{"compound": "NaAgBi2S4", "space_group": "Cmc2_1", "method": "r²SCAN+D3", "density [g/cm³]": 5.77, "energy above competing phases [meV/atom]": 61}
{"compound": "Ba2La3Cu4O10", "space_group": "I4mm", "method": "r²SCAN", "largest atomic moment [μB]": 0.45, "magnetisation [T]": 0.00, "size of the spin polarisation at Fermi level [%]": 0.0, "lead of parallel spins over the best other order [meV per magnetic atom]": -36}
{"compound": "SrSn2As2", "space_group": "P-3m1", "method": "HSE06", "computed least direct gap [eV]": 0.26, "density [g/cm³]": 5.32, "energy above competing phases [meV/atom]": 36}
{"compound": "Na2AgAs", "space_group": "Cmcm", "method": "r²SCAN+rVV10", "density [g/cm³]": 4.27, "energy above competing phases [meV/atom]": -50, "cohesive energy [eV/atom]": 2.57}
{"compound": "NaMgAlO3", "space_group": "C2/m", "method": "HSE06", "computed least direct gap [eV]": 6.55}
{"compound": "NaPrMn2Se4", "space_group": "Imma", "method": "r²SCAN", "remark": "4f levels left out", "computed least direct gap [eV]": 0.76}
{"compound": "La4GeTeS2Br2", "space_group": "R3m", "system": "start: r²SCAN", "method": "G0W0 from r²SCAN", "least direct gap by G0W0 from r2SCAN [eV]": 1.00, "excess of the least direct gap over the band gap by G0W0 from r2SCAN [eV]": 0.16}
{"compound": "fluorite europium(II) fluoride", "method": "GGA-PBE", "largest atomic moment [μB]": 6.75, "magnetisation [T]": 1.61, "size of the spin polarisation at Fermi level [%]": 96, "lead of parallel spins over the best other order [meV per magnetic atom]": 0.9}
{"compound": "Sr2PbTeO6", "space_group": "C2/m", "method": "r²SCAN", "formation energy [eV/atom]": -2.1}
{"compound": "CsBa2Ta3O10", "space_group": "P4/mmm", "method": "GGA-PBE", "volume [Å³/atom]": 16}
{"compound": "Ag2ZnO2", "space_group": "C2/c", "method": "r²SCAN", "formation energy [eV/atom]": -0.6}
{"compound": "MgPaF6", "space_group": "I4/m", "method": "r²SCAN", "remark": "the magnetic order is undecided", "largest atomic moment [μB]": 0.79, "magnetisation [T]": 0.08, "lead of parallel spins over the best other order [meV per magnetic atom]": 0.0}
{"compound": "EuGa2Se4", "space_group": "Cccm", "method": "r²SCAN+rVV10", "remark": "the magnetic order is undecided", "magnetic moment [μB/atom]": 1.0}
{"compound": "CsCaScTe3", "space_group": "Cmcm", "method": "GGA-PBE", "density [g/cm³]": 4.16, "cohesive energy [eV/atom]": 3.55}
{"compound": "chalcopyrite zinc tin nitride", "method": "r²SCAN", "magnetic moment [μB/atom]": 0.0}
{"compound": "SbF3 (antimony trifluoride)", "space_group": "R-3", "method": "HSE06", "computed least direct gap [eV]": 6.52}